Simulation summary

With r²SCAN+rVV10, we obtain for the (10-14) surface of BiBO3 (R-3c) a surface energy γ of 0.31 J m-2.
Calculations on the (31-1) surface of BiTeSe3 (P21/m) with r²SCAN+rVV10 (remark: perhaps lowered by a distortion) yield a surface energy γ of 0.22 J m-2.
Calculations on the (011) surface of Sr2LuTaS6 (P21/c) with r²SCAN yield a surface energy γ of 0.37 J m-2.
With r²SCAN+rVV10, we obtain for the (10-11) surface plane of sodium barium copper antimonide NaBaCu₂Sb₂ (P-3m1, trigonal) (remark: perhaps lowered by a distortion) a surface energy γ of 0.62 J m-2.
With r²SCAN+rVV10, we obtain for the (20-1) surface plane of BS (C2/m, monoclinic) a surface energy γ of 0.14 J m-2.
Calculations on the (113) surface plane of CaIn₅Pb₂ intermetallic (P4/mmm, tetragonal) with GGA-PBEsol yield a surface energy γ of 0.50 J m-2.
With r²SCAN, we obtain for the (110) surface of K4In4Ge19 (P-43n) a surface energy γ of 0.73 J m-2.
Calculations on the (101) surface plane of titanium cobalt tin telluride Ti₂Co₂SnTe (I-42d, tetragonal) (nonmagnetic calculation) with r²SCAN+rVV10 yield a surface energy γ of 2.18 J m-2.
Calculations on the (101) surface plane of ordered Ge₀.₇₅Si₀.₂₅O₂ (P-42₁m, tetragonal) with r²SCAN yield a surface energy γ of 1.31 J m-2.
With r²SCAN, we obtain for the (021) surface plane of yttrium platinum indium antimonide Y₃Pt₃InSb₂ (Imm2, orthorhombic) a surface energy γ of 1.27 J m-2.
Calculations on the (112) surface plane of zinc aluminum tin nitride ZnAl₂SnN₄ (I-42m, tetragonal) with r²SCAN (remark: may be polar) yield a surface energy γ of 2.21 J m-2.
With r²SCAN+rVV10, we obtain for the (10-14) surface of KAcS2 (R-3m) a surface energy γ of 0.50 J m-2.
With r²SCAN, we obtain for the (21-31) surface plane of tungsten silicide WSi (P-6m2, hexagonal) a surface energy γ of 2.43 J m-2.
Calculations on the (10-10) surface plane of ordered CuIn₀.₅Ga₀.₅O₂ (P-3m1, trigonal) with r²SCAN+rVV10 yield a surface energy γ of 0.87 J m-2.
With r²SCAN+U, we obtain for the (001) surface plane of potassium cobalt manganese oxide KCoMn₂O₆ (Cmcm, orthorhombic) a surface energy γ of 0.44 J m-2.
With r²SCAN+rVV10, we obtain for the (0001) surface plane of GeSbAsTe (R3m, rhombohedral) a surface energy γ of 0.21 J m-2.
Calculations on the (010) surface plane of MgAlSiP₃ (Cm, monoclinic) with r²SCAN yield a surface energy γ of 0.81 J m-2.
Calculations on the (110) surface of Al4Sb3As (P-43m) with r²SCAN+rVV10 yield a surface energy γ of 0.78 J m-2.
Calculations on the (010) surface of YMg3Sb5Se6S6 (Cm) with r²SCAN yield a surface energy γ of 0.48 J m-2.
With r²SCAN, we obtain for the (131) surface of Co3Ni2Pt3Cu (C2) a surface energy γ of 1.82 J m-2.
Calculations on the (041) surface plane of MnCo₃ intermetallic (Cmmm, orthorhombic) with r²SCAN yield a surface energy γ of 2.43 J m-2.
Calculations on the (210) surface plane of TiPdPb intermetallic (F-43m, cubic) with r²SCAN yield a surface energy γ of 1.39 J m-2.
Calculations on the (10-1) surface of Rb2WOF6 (Cm) with r²SCAN+U+rVV10 yield a surface energy γ of 0.22 J m-2.
Calculations on the (101) surface plane of Na₄AgAu intermetallic (P4/mcc, tetragonal) with r²SCAN yield a surface energy γ of 0.38 J m-2.
With r²SCAN, we obtain for the (01-12) surface plane of chromium boride CrB₂ (R-3m, rhombohedral) a surface energy γ of 2.79 J m-2.
With r²SCAN+U, we obtain for the (01-12) surface plane of 3R-CuInO₂ a surface energy γ of 0.81 J m-2.
Calculations on the (100) surface of normal spinel Mg2SnO4 (Fd-3m) with r²SCAN yield a surface energy γ of 1.64 J m-2.
With r²SCAN, we obtain for the (101) surface of GaGeAs (P41212) a surface energy γ of 0.86 J m-2.
Calculations on the (01-12) surface of SnTe4 (R-3m) with r²SCAN+rVV10 yield a surface energy γ of 0.33 J m-2.
With r²SCAN+rVV10, we obtain for the (01-15) surface plane of PbBi₈Sb₄As₃ (R3m, rhombohedral) a surface energy γ of 0.44 J m-2.
Calculations on the (111) surface of Co7Ge (Fm-3m) with r²SCAN yield a surface energy γ of 2.02 J m-2.
With r²SCAN+rVV10, we obtain for the (210) surface plane of molybdenum ruthenium germanide MoRuGe (F-43m, cubic) a surface energy γ of 2.58 J m-2.